1. Co21Ge0.5W1.5B6 (space group Fm-3m), random substitutional alloy: DFT (r2SCAN) E_form -0.1 eV per atom
2. GdVxGa1−xO3 (x = 0.625) (space group Pnma), random substitutional alloy: r²SCAN+U E_form -3.2 eV per atom
3. (TaxTi1−x)2AlC (x = 0.75) (space group P63/mmc), random substitutional alloy: DFT (r2SCAN) E_form -0.7 eV per atom
4. BaCu2SiSe4 (space group P3221): DFT (r2SCAN) E_form -0.9 eV per atom